Compound, Space group, System, Theory, Remark, Result
wurtzite CdS, "P6_3mc, #186", "ε_[0001] = -2%, uniaxial", Stillinger-Weber (force field), -, strain energy 3.511 meV/atom; uniaxial normal stress (compression negative) -2.250 GPa
BeGeN2, "I-42d, #122", biaxially strained by -0.8% in the (100) plane, DFT (r2SCAN), -, strain energy 1.505 meV/atom; mean in-plane stress σ∥ (positive = tensile) -3.038 GPa
Ba3B2Ti3O12, "P-62m, #189", biaxially strained by +0.8% in the (0001) plane, DFT (r2SCAN), -, strain energy 1.368 meV/atom; mean in-plane stress σ∥ (positive = tensile) 2.102 GPa
SnSiO4, "Cmmm, #65", biaxially strained by +2% in the (010) plane, DFT-PBEsol, -, strain energy 16.64 meV/atom; mean in-plane stress σ∥ (positive = tensile) 13.10 GPa
BaMgB2O5, "C2, #5", "+1% equibiaxial strain in (100), other strain components zero", DFT (r2SCAN), -, strain energy 1.162 meV/atom; mean in-plane stress σ∥ (positive = tensile) 1.387 GPa
tetragonal Cu3AsS4, -, "ε_[100] = +2%, uniaxial", hybrid DFT (HSE06), -, strain energy 1.325 meV/atom; uniaxial normal stress (compression negative) 1.169 GPa
Cs3F2Br, "P-3m1, #164", "-4.5% equibiaxial strain in (10-10), other strain components zero", DFT-PBEsol, -, strain energy 20.97 meV/atom; mean in-plane stress σ∥ (positive = tensile) -2.657 GPa
WZ GaAs, -, biaxially strained by -1.5% in the (11-20) plane, DFT (r2SCAN), -, strain energy 5.271 meV/atom; mean in-plane stress σ∥ (positive = tensile) -2.507 GPa
BaCaF2 (barium calcium fluoride), "R-3m, #166", "ε_[11-20] = +1.6%, uniaxial", DFT-PBEsol, -, strain energy 0.893 meV/atom; uniaxial normal stress (compression negative) 0.682 GPa
Gd2Si2O7, "C2/m, #12", "+1.5% equibiaxial strain in (100), other strain components zero", MACE-MPA-0 (machine-learned potential), -, strain energy 5.382 meV/atom; mean in-plane stress σ∥ (positive = tensile) 4.070 GPa
Al5As2P3, "R3m, #160", biaxially strained by -0.75% in the (0001) plane, DFT (r2SCAN), -, strain energy 1.450 meV/atom; mean in-plane stress σ∥ (positive = tensile) -1.458 GPa
SbO2At, Cmcm, -1% biaxial strain in the (001) plane, HSE06+D3(BJ), -, strain energy 2.874 meV/atom; mean in-plane stress σ∥ (positive = tensile) -2.376 GPa
Y2Ge2O7, C2/m, +1% biaxial strain in the (001) plane, DFT (LDA), -, strain energy 1.554 meV/atom; mean in-plane stress σ∥ (positive = tensile) 1.856 GPa
Si7C, "Pmm2, #25", "ε_[100] = -0.8%, uniaxial", MEAM (force field), -, strain energy 0.577 meV/atom; uniaxial normal stress (compression negative) -1.308 GPa
BaAl2O4 (barium aluminum oxide), "C2, #5", "ε_[001] = -3.6%, uniaxial", rigid-ion Morse (force field), doubtful, strain energy 1.236 meV/atom; uniaxial normal stress (compression negative) -1.353 GPa
In3BN2P2, P-4m2, "+1.5% biaxial strain in the (001) plane, other dimensions held", PET-OMAD-S (machine-learned potential), -, strain energy 5.367 meV/atom; mean in-plane stress σ∥ (positive = tensile) 3.303 GPa
InGa3PSb3, P3m1, -3% uniaxial strain along [1-100], PET-OMAD-S (machine-learned potential), -, strain energy 4.692 meV/atom; uniaxial normal stress (compression negative) -1.804 GPa
CaV2O6, C2/m, +1% uniaxial strain along [001], vdW-DF2, -, strain energy 0.139 meV/atom; uniaxial normal stress (compression negative) 0.593 GPa
NaCuHgSnSe4, "I-4, #82", biaxially strained by -2.4% in the (110) plane, vdW-DF-C09, -, strain energy 6.613 meV/atom; mean in-plane stress σ∥ (positive = tensile) -1.471 GPa
BeZn3Te4 (beryllium zinc telluride), "I-42m, #121", biaxially strained by -2% in the (001) plane, PET-OMAD-S+D3(BJ) (machine-learned potential), -, strain energy 5.022 meV/atom; mean in-plane stress σ∥ (positive = tensile) -1.600 GPa
InTaO4 (indium tantalum oxide), "Cmmm, #65", "[100] axis strained by +2%, remaining dimensions unchanged", DFT-PBEsol, -, strain energy 6.692 meV/atom; uniaxial normal stress (compression negative) 8.958 GPa
TiSn3S3Se5, "P3m1, #156", "ε_[1-100] = +0.8%, uniaxial", PET-MAD-S 1.6+D3(BJ) (machine-learned potential), -, strain energy 0.480 meV/atom; uniaxial normal stress (compression negative) 0.834 GPa
Cs2SiS3, "C2/m, #12", "ε_[010] = -1.5%, uniaxial", SCAN+rVV10, -, strain energy 0.982 meV/atom; uniaxial normal stress (compression negative) -0.626 GPa
Hg2GeTe4, "I-4, #82", shear strain of +3.38% between the [001] and [100] directions, r2SCAN+SOC, -, strain energy 2.140 meV/atom; σ_shear 0.608 GPa